Calculated properties

PBEsol gives a (001)-oriented Sr2Pb surface (No. 62) (10.1 Å slab) a surface energy per unit area of 0.56 J/m2.
r²SCAN+rVV10 gives a (11-20)-oriented rosiaite-type manganese(II) antimonate surface (5.2 Å slab) (remark: doubtful: it includes the strain energy of another functional's geometry) a surface energy per unit area of 1.70 J/m2.
r2SCAN gives a (010)-oriented LaSeO3F surface (No. 11) (7.4 Å slab) (remark: doubtful: the cells may differ in a second way, such as a distortion that only some of them made, so their differences needn't come from the stated change) a surface energy per unit area of 0.38 J/m2.
PBEsol gives the (110) surface of Ta8Nb (I4/mmm) (7.0 Å film) a surface energy per unit area of 2.65 J/m2.
MACE-MPA-0 (machine-learned potential) predicts that a (110)-oriented RuIrCuAl surface (No. 99) (8.1 Å slab) has a surface energy per unit area of 1.97 J/m2.
vdW-DF3-opt2 gives a (110)-oriented Sc3ZnAl2 surface (No. 123) (7.0 Å slab) (remark: doubtful: it includes the strain energy of another functional's geometry) a surface energy per unit area of 1.52 J/m2.
PBEsol gives a (110)-oriented TiPtAu surface (No. 129) (9.5 Å slab) a surface energy per unit area of 1.63 J/m2.
PBEsol predicts that a (11-20)-oriented La2NiZnO6 surface (No. 148) (5.5 Å slab) has a surface energy per unit area of 1.11 J/m2.
PET-OMAD-S (machine-learned potential) gives a (110)-oriented Mg4La2PtAg surface (No. 38) (3.9 Å slab) a surface energy per unit area of 0.77 J/m2.
HSE06 gives the (110) surface of RuRh2NiAl4 (P4mm) (4.2 Å film) (remark: doubtful: it includes the strain energy of another functional's geometry) a surface energy per unit area of 2.30 J/m2.
LDA gives the (001) surface of Hf2RuAu6 (C2/m) (6.2 Å film) (remark: doubtful: it includes the strain energy of another functional's geometry) a surface energy per unit area of 2.20 J/m2.
rev-vdW-DF2 gives the (101) surface of RuRh2Ga3 (P4/mmm) (8.5 Å film) (remark: doubtful: it includes the strain energy of another functional's geometry) a surface energy per unit area of 2.23 J/m2.